We ran MACE-MPA-0 (machine-learned potential) on Na$_{2}$LaYSe$_{4}$ (space group #10) and found that its bulk modulus is 33 GPa. When Sr2CdSe3 (space group Immm) is calculated with GGA-PBEsol, the bulk modulus is 50 GPa. We ran SOGGA on Li$_{6}$PO$_{5}$I (space group #216) and found that its bulk modulus is 62 GPa. When Zr$_{3}$AlC$_{2}$N$_{2}$ (space group #156) is calculated with GGA-PBEsol, the bulk modulus is 189 GPa. When Be2Mg2STe3 (space group P-4m2) is calculated with MACE-MPA-0 (machine-learned potential), the bulk modulus is 48 GPa. We ran PET-MAD-S 1.6 (machine-learned potential) on Sc3Pt2 (space group P-3m1) and found that its bulk modulus is 108 GPa. When PtAuAl$_{2}$ (space group #225) is calculated with PET-OMAD-S (machine-learned potential), the bulk modulus is 158 GPa. When Ba$_{2}$SrSnO (space group #123) is calculated with LDA, the bulk modulus is 48 GPa. We ran rVV10 on CoTeI (space group #59) and found that its bulk modulus is 33 GPa. When Cs$_{3}$AsS$_{3}$ (space group #160) is calculated with PET-MAD-S 1.6+D3(BJ) (machine-learned potential), the bulk modulus is 17 GPa. When MoPtNi$_{2}$ (space group #119) is calculated with MACE-MPA-0 (machine-learned potential), the bulk modulus is 272 GPa. When Ba$_{2}$AsI (space group #166) is calculated with SG4, the bulk modulus is 26 GPa. We ran GGA-PBEsol on ZrNb$_{2}$Mo (space group #123) and found that its bulk modulus is 162 GPa. We ran PET-MAD-S 1.6 (machine-learned potential) on InGa$_{3}$Sb$_{4}$ (space group #160) and found that its bulk modulus is 46 GPa. When Ba2AsCl (space group R-3m) is calculated with LDA, the bulk modulus is 33 GPa. We ran rVV10 on ZrPt2S2Se4 (space group Cm) and found that its bulk modulus is 41 GPa.